crystal & system & theory & remark & result \\
\hline
amorphous Ga$_{2}$O$_{3}$ (a-Ga$_{2}$O$_{3}$) & O atom (bonded to 3 Ga; 2.46 Å from the defect) at interstitial H (charge -1; as H on metal; nearest metals Ga at 1.6 Å, Ga at 1.9 Å, Ga at 2.9 Å, Ga at 3.0 Å and Ga at 3.4 Å) & r2SCAN & not checked against measurements; a learned potential made the glass; usually not the lowest form at this charge; includes a lasting rearrangement of the glass; without the cell's charged background, about 0.2 eV higher per unit of positive charge; with the core hole its sign may differ & O 1s BE shift (initial state only) vs. mean O BE of the defect-free film -0.04 eV; initial-state O 1s core-level binding energy shift relative to the same atom in the defect-free structure -0.12 eV \\
indium zinc oxide (amorphous, 1 In per 1 Zn) & O atom (bonded to 1 In and 2 Zn; 3.20 Å from the defect) at an O vacancy (charge +2; the missing O was bonded to 1 In and 2 Zn; nearest metals Zn at 2.1 Å, Zn at 2.1 Å, In at 2.5 Å, In at 3.4 Å and Zn at 3.5 Å) & r2SCAN & not checked against measurements; a learned potential made the glass; without the cell's charged background, about 0.2 eV higher per unit of positive charge; with the core hole its sign may differ & O 1s BE shift (initial state only) vs. mean O BE of the defect-free film -0.12 eV; initial-state O 1s core-level binding energy shift relative to the same atom in the defect-free structure 0.24 eV \\
amorphous In-Ga-Zn oxide (In:Ga:Zn = 3:2:1) & O atom (bonded to 2 In and 1 Ga; 2.78 Å from the defect) at an O vacancy holding one H (charge +1; as H on metal; the missing O was bonded to 1 In and 2 Ga; nearest metals Ga at 1.7 Å, Ga at 2.1 Å, In at 2.5 Å, Ga at 3.0 Å and Zn at 3.6 Å) & r2SCAN & not checked against measurements; a learned potential made the glass; without the cell's charged background, about 0.2 eV higher per unit of positive charge; with the core hole its sign may differ & O 1s BE shift (initial state only) vs. mean O BE of the defect-free film -0.35 eV; initial-state O 1s core-level binding energy shift relative to the same atom in the defect-free structure -0.19 eV \\
amorphous In-Ga-Zn oxide (In:Ga:Zn = 1:1:2) & O atom (bonded to 1 Ga and 2 Zn; 3.76 Å from the defect) at an O vacancy holding one H (charge -1; as H on metal; the missing O was bonded to 1 In, 1 Ga and 1 Zn; nearest metals Ga at 1.7 Å, In at 2.2 Å, Zn at 2.4 Å, Zn at 3.1 Å and Zn at 3.2 Å) & r2SCAN & not checked against measurements; a learned potential made the glass; it may ionize in a larger cell; metals trap two of the electrons, and in HSE06 such forms are almost never as stable as charge +1; without the cell's charged background, about 0.2 eV higher per unit of positive charge; with the core hole its sign may differ & O 1s BE shift (initial state only) vs. mean O BE of the defect-free film -0.74 eV; initial-state O 1s core-level binding energy shift relative to the same atom in the defect-free structure -0.22 eV \\
gallium zinc oxide (amorphous, 2 Ga per 1 Zn) & O atom (bonded to 2 Ga and 1 Zn; to 2 Ga without the defect; 2.78 Å from the defect) at an O vacancy holding two H (charge 0; as two H on metals; the missing O was bonded to 2 Ga and 1 Zn; nearest metals Ga at 2.0 Å, Zn at 2.0 Å, Ga at 2.3 Å, Ga at 3.2 Å and Ga at 3.2 Å) & r2SCAN & not checked against measurements; a learned potential made the glass; with the core hole its sign may differ & O 1s BE shift (initial state only) vs. mean O BE of the defect-free film 0.20 eV; initial-state O 1s core-level binding energy shift relative to the same atom in the defect-free structure 0.85 eV \\
amorphous In-Zn oxide (In:Zn = 5:1) & O atom (bonded to 4 In; 3.60 Å from the defect) at interstitial H (charge +1; as a hydroxyl; nearest metals Zn at 2.4 Å, In at 2.6 Å, In at 2.7 Å, In at 3.0 Å and In at 3.1 Å) & r2SCAN & not checked against measurements; a learned potential made the glass; without the cell's charged background, about 0.2 eV higher per unit of positive charge; with the core hole its sign may differ & O 1s BE shift (initial state only) vs. mean O BE of the defect-free film 0.01 eV; initial-state O 1s core-level binding energy shift relative to the same atom in the defect-free structure 0.07 eV \\
amorphous HfO2 on amorphous InGaZnO4 & model's only O atom bonded to two Hf and two In in the amorphous HfO2 in a stack & PBEsol on HSE06 geometries & atoms' shifts narrowly missed their lab check; one small model of the interface & O 1s binding energy shift without final-state screening, with zero at the mean line inside the amorphous HfO$_{2}$ film 0.68 eV \\
In-Ga-Zn oxide (amorphous, 1:3:6 metal atomic ratio) & O atom (bonded to 1 In, 1 Ga and 2 Zn; 2.79 Å from the defect) at interstitial H (charge -1; as H on metal; nearest metals Zn at 1.6 Å, Zn at 1.8 Å, Ga at 2.5 Å, Zn at 3.1 Å and In at 3.2 Å) & r2SCAN & not checked against measurements; a learned potential made the glass; usually not the lowest form at this charge; without the cell's charged background, about 0.2 eV higher per unit of positive charge; with the core hole its sign may differ & O 1s BE shift (initial state only) vs. mean O BE of the defect-free film 0.10 eV; initial-state O 1s core-level binding energy shift relative to the same atom in the defect-free structure -0.02 eV \\
indium zinc oxide (amorphous, 2 In per 1 Zn) & O atom (bonded to 4 In; 2.12 Å from the defect) at an O vacancy holding two H (charge +2; as one H on metal and a hydroxyl; the missing O was bonded to 3 In and 1 Zn; nearest metals In at 2.1 Å, In at 2.1 Å, In at 2.6 Å, Zn at 2.9 Å and In at 3.2 Å) & r2SCAN & not checked against measurements; a learned potential made the glass; without the cell's charged background, about 0.2 eV higher per unit of positive charge; with the core hole its sign may differ & O 1s BE shift (initial state only) vs. mean O BE of the defect-free film 0.17 eV; initial-state O 1s core-level binding energy shift relative to the same atom in the defect-free structure 0.39 eV \\
amorphous In-Ga-Zn oxide (In:Ga:Zn = 1:4:1) & O atom (bonded to 1 Ga and 2 Zn; 2.90 Å from the defect) at an O vacancy holding one H (charge +1; as H on metal; the missing O was bonded to 1 In and 2 Ga; nearest metals Ga at 1.8 Å, Ga at 1.9 Å, In at 2.4 Å, Ga at 3.2 Å and Ga at 3.5 Å) & r2SCAN & not checked against measurements; a learned potential made the glass; without the cell's charged background, about 0.2 eV higher per unit of positive charge; with the core hole its sign may differ & O 1s BE shift (initial state only) vs. mean O BE of the defect-free film -0.52 eV; initial-state O 1s core-level binding energy shift relative to the same atom in the defect-free structure 0.16 eV \\
gallium zinc oxide (amorphous, 1 Ga per 2 Zn) & O atom (bonded to 1 Ga and 2 Zn; 2.79 Å from the defect) at an O vacancy holding two H (charge 0; as two H on metals; the missing O was bonded to 1 Ga and 3 Zn; nearest metals Ga at 1.8 Å, Zn at 2.1 Å, Zn at 2.2 Å, Zn at 3.1 Å and Zn at 3.2 Å) & r2SCAN & not checked against measurements; a learned potential made the glass; includes a lasting rearrangement of the glass; with the core hole its sign may differ & O 1s BE shift (initial state only) vs. mean O BE of the defect-free film -0.12 eV; initial-state O 1s core-level binding energy shift relative to the same atom in the defect-free structure 0.21 eV \\
gallium zinc oxide (amorphous, 5 Ga per 1 Zn) & O atom (bonded to 2 Ga and 1 Zn; 2.19 Å from the defect) at an O vacancy (charge 0; the missing O was bonded to 3 Ga and 1 Zn; nearest metals Ga at 1.4 Å, Ga at 1.8 Å, Zn at 2.6 Å, Ga at 2.8 Å and Ga at 3.5 Å) & r2SCAN & not checked against measurements; a learned potential made the glass; includes a lasting rearrangement of the glass; with the core hole its sign may differ & O 1s BE shift (initial state only) vs. mean O BE of the defect-free film 0.02 eV; initial-state O 1s core-level binding energy shift relative to the same atom in the defect-free structure 0.40 eV \\